| crystal | space group | method | result |
|---|---|---|---|
| Na₄SnS₄ (sodium tetrathiostannate) | No. 114 | r2SCAN | conduction-band Fröhlich electron–phonon coupling constant 1.69; polaron binding energy E_pol (electron) 55 meV; polaron mass for electrons 0.49 mₑ; Fröhlich electron-phonon coupling parameter for holes 3.24; hole polaron binding energy 108 meV; hole effective mass including the polaron correction 2.7 mₑ |
| Y2Si(PO4)2(P2O7) | P21212 | r2SCAN | conduction-band Fröhlich electron–phonon coupling constant 2.62; polaron binding energy E_pol (electron) 187 meV; polaron mass for electrons 0.95 mₑ; Fröhlich electron-phonon coupling parameter for holes 8.01; mean energy of the longitudinal polar phonons 69 meV |